| formula | symmetry | case | method | remark | ⁴³Ca nuclear quadrupole coupling constant [MHz] | Voronoi atomic spin population ρ [electrons] |
|---|---|---|---|---|---|---|
| monoclinic HfO2 | - | Hf-site Zr complexed with Hf-site Ca (Zr_Hf–Ca_Hf), charge -1, spin 1/2, about C1 symmetry, nucleus: Ca with 7 O at 2.20 to 2.39 Å, part of the defect, 2.36 Å from the atom with the most spin | DD-PBE0 on HSE06 geometries | this charge is never the stable one | -3.93 | 0.014 |
| β-Ga2O3 | C2/m, No. 12 | O-site N complexed with Ga-site Ca (N_O–Ca_Ga), charge +3, spin 1/2, on the O site with 3 Ga at a mean 1.91 Å and the Ga site with 6 O at a mean 2.00 Å, about C1 symmetry, nucleus: Ca with 5 O at 2.13 to 2.33 Å, part of the defect, 3.39 Å from the atom with the most spin | PBEsol on HSE06 geometries | - | -8.15 | 0.004 |
| 2H-AlN | - | N-site O complexed with Al-site Ca (O_N–Ca_Al), charge +1, spin 1/2, about C1 symmetry, nucleus: Ca with 4 N at 2.16 to 2.86 Å and 1 O at 2.20 Å, part of the defect, 2.22 Å from the atom with the most spin | DD-PBE0 on HSE06 geometries | - | -3.43 | 0.049 |